DFT results

r2SCAN run on O7 Rb1 Sb1 Zn4 (space group P63mc) finished: volume = 12.6 Å³ per atom
r2SCAN run on Al3 O2 Y9 (space group P-3m1) finished: volume = 23.2 Å³ per atom
r2SCAN run on Th6AsP2S3 (space group C2/m) finished: volume = 24.7 Å³ per atom
r2SCAN run on Fe1 Ir2 Pt1 (space group P2/m) finished: volume = 14.1 Å³ per atom
r2SCAN run on Mg1 Zn4 Zr3 (space group I4/mmm) finished: volume = 17.9 Å³ per atom
r2SCAN run on Cl12 Cu3 K1 Li4 (space group Im-3) finished: volume = 20.2 Å³ per atom
r2SCAN run on Sr3La3Ge4 (space group Amm2) finished: volume = 30.3 Å³ per atom
r²SCAN+rVV10 run on Cl4 Pb1 Ra1 (space group P4/mmm) finished: volume = 31.3 Å³ per atom